## monoclinic hafnium oxide, nitrogen in an interstitial position (N_i), C1-symmetric defect with net charge +3
HSE06 at r2SCAN's lattice results
average N–O bond length over 2 bonds to the defect N: 1.250 Å

## Hdmpd adsorbed on Ru(10-11), Hdmpd: 2,4-dimethyl-1,3-pentadiene
RPBE//rev-vdW-DF2 results
remark: the same calculation in rev-vdW-DF2 missed its lab check
adsorption energy (negative values indicate binding): -0.79 eV
formation energy (reference species: CH4(g), H2(g)): 6.46 eV

## gas-phase SeH⁺ production via e⁻ + SeH(NH2) → SeH⁺ + NH2 + 2e⁻
B2GP-PLYP-D3(BJ)//ωB97X-D3(BJ) results
remark: not checked against measurements
thermodynamic threshold energy at 0 K: 11.99 eV

## (113) twin boundary in C54 TiSi2 decorated with O interstitials, 1.4 solutes/nm², a < b < c setting
r2SCAN + Landauer transport results
remark: this method missed its lab check on pure metals' clean boundaries; may not be converged
segregation-induced change in GB specific resistance: 0.25 fΩ m²
AR: 1.92 fΩ m²
mean electron reflectivity: 53.6 %
Landauer–Büttiker conductance per unit area: 0.2789 ×10¹⁵ S/m²

## a single Co adatom on Ta(110) under 1.5% of biaxial compression
transition-state theory on RPBE with r2SCAN+rVV10's prefactor results
remark: not checked against measurements; functionals disagree on its spin
per-path rate constant for hopping in the lowest-barrier direction at 25 °C: 10000 s⁻¹
per-path rate constant for hopping in the lowest-barrier direction at 100 °C: 490000 s⁻¹
per-path rate constant for hopping in the lowest-barrier direction at 250 °C: 4.1e+07 s⁻¹
per-path rate constant for hopping in the lowest-barrier direction at 400 °C: 4.7e+08 s⁻¹

## gaseous WCl3(OH), name: trichloro(hydroxo)tungsten
ωB97X-D3(BJ) results
min. W-Cl distance (centre to ligand): 2.259 Å
maximum W–Cl distance (central atom to ligand): 2.266 Å
distance between the tungsten and oxygen atoms: 1.872 Å
minimum Cl-W-Cl angle: 104 degrees
largest chlorine–tungsten–chlorine bond angle: 115 degrees
smallest angle between W–Cl and W–O bonds at the same W atom: 104 degrees

## zinc-doped Hf0.5Zr0.5O2, monoclinic P21/c polymorph, 9.38% cation-site substitution, 4.69% of O sites vacant as compensation, σ = 0, single SQS configuration, Zr15Hf14Zn3O61
r2SCAN+rVV10 results
remark: not checked against measurements
average ion-clamped dielectric constant ε_∞: 4.60

## SiH3F adsorbed on CsCl-type RuSi(110) with Ru/Si termination
rev-vdW-DF2 results
remark: this method missed its lab check on binding energies; some starts fell apart, so it may be short-lived
free energy of adsorption with harmonic vibrational contributions at 200 °C and 10 Pa: -0.47 eV
free energy of adsorption with harmonic vibrational contributions at 300 °C and 10 Pa: -0.22 eV
free energy of adsorption with harmonic vibrational contributions at 400 °C and 10 Pa: 0.03 eV

## Si(100)-(2×1) with two H per dimer, one on each dimer atom, reaction Si-H* + Ge2H6 → Si-GeH2(GeH3)* + H2, 1.18 nm² surface unit cell, gas-phase pressure of 10 Pa
transition-state theory on optB88-vdW//r2SCAN+rVV10 results
remark: r2SCAN+rVV10 missed its lab check on sticking probabilities; an upper limit; with estimated vibrations
lg(r_net / s⁻¹) per site, competing pathways excluded, T = 150 °C: -19.0
lg(r_net / s⁻¹) per site, competing pathways excluded, T = 250 °C: -15.1
lg(r_net / s⁻¹) per site, competing pathways excluded, T = 350 °C: -12.5
lg(r_net / s⁻¹) per site, competing pathways excluded, T = 450 °C: -10.6

## GaN (gallium nitride), diffusion of the S_N-V_N complex, path: the lowest for long-range travel within one plane, charge +2
DFT (r2SCAN) results
remark: the pair may not be bound; a rival form or path lies close; not checked against measurements
migration volume (positive if pressure raises the barrier): 2.6 Å³
strain derivative of the migration barrier for biaxial strain in the (001) plane (tensile positive): -110 meV/%
(∂E_m/∂ε)_min over orientations, uniaxial stress along [100], tension positive: -106 meV/%
maximum strain derivative of the migration barrier over orientations, uniaxial stress along [100] (tensile strain positive): 64 meV/%

## Rh(111) with one Rh atom 2.2 Å below the surface replaced by Ag
rev-vdW-DF2 results
remark: this method missed its lab check on pure metals
substitution energy E_sub (Ag on the Rh site, elemental solid reference states): 1.12 eV
ΔE_seg (this site minus the equivalent site at 4.3 Å depth): -0.07 eV

## α-cristobalite SiO2(101) with 4.9 single silanols per nm², band of the antisymmetric N-C stretch of CH3 bonded to N (mixed with the rock of CH3 bonded to N; skeletal bend at Si bonded to C, two N and O; the lower in wavenumber of 2 such; one mode per cell) at the reacting site after the step O-H* + SiMe2(NMe2)2 → O-SiMe(NMe2)2* + CH4, 1.6 nm² cell
DFT (PBEsol) results
remark: not checked against measurements; the product may have lower forms; rough, from few k-points
I_IR per cell (in-plane, x + y): 38 km/mol